Simulation summary

| Compound | Symmetry | System | Functional | Result | expt. |
|---|---|---|---|---|---|
| NiNb2O6 | P42/mnm | - | r2SCAN+U+rVV10 | theoretical energy band gap 2.65 eV | NiNb2O6 (columbite-type orthorhombic, Pbcn): band gap 2.2 eV |
| MnZr(BO3)2 | R-3 | - | HSE06, on the structure from r2SCAN+U, of the electrons alone, at long wavelengths | refractive index n 1.866; optical birefringence 0.103 | - |
| cubic scandium dodecaboride | - | - | r²SCAN | ρ 2.86 g/cm3; energy relative to the most stable decomposition products -18 meV per atom; cohesive energy E_c 6.25 eV atom⁻¹; electronic density of states at the Fermi level N(E_F) 0.08 per eV per atom | density 2.836 g/cm³ (cubic, X-ray density) |
| CaNbO3 | Pnma | face: (0 1 0) | r2SCAN+rVV10 | (010) surface energy (lowest-energy termination) 0.53 J/m²; work function of the most stable (010) termination 2.48 eV | - |
| stannite-type CZGS | - | (001)-oriented surface | the study of adsorption in HSE06+D4 (starting from r2SCAN's structures) | ΔE_S* (HSE06+D4) 1.08 eV | - |
| Mg4HgS5 | Cmc21 | - | r2SCAN, averaged at 300 K, over all directions | direction-averaged hole mass 2.76 m0 | - |
| Rb2TiTe2Se | P-1 | - | r2SCAN+rVV10 | theoretical direct band gap 1.02 eV; bandgap calculated with spin–orbit coupling (SOC) 0.96 eV | - |
| Co8Pt | I4/mmm | face: (0 0 1) | r²SCAN | average surface energy of the equilibrium crystal shape 2.27 J/m²; Wulff area fraction of the main facet family 47 %; equilibrium crystal shape (ECS) flatness 1; elongation ratio of the Wulff shape 1.021; sphericity Ψ of the equilibrium particle shape 0.95; formation energy at a particle size of 5 nm 0.188 eV atom⁻¹ | - |
| Mg2Cd3Se5 | I-4m2 | - | HSE06 with spin-orbit coupling where it matters, at 300 K | m*_DOS,h (HSE06) 0.88 m0 | - |
| Ag2AlBO4 | I-4 | (100)-oriented surface | r²SCAN | γ_surf 0.73 J/m² | - |
| BaZnGe | P6_3/mmc | (10-12)-oriented surface | r²SCAN | E_ad (intact H2, r2SCAN) -0.13 eV | - |
| Zr3InC | Pm-3m | (110) surface | r²SCAN | E_vac − E_F 2.73 eV | - |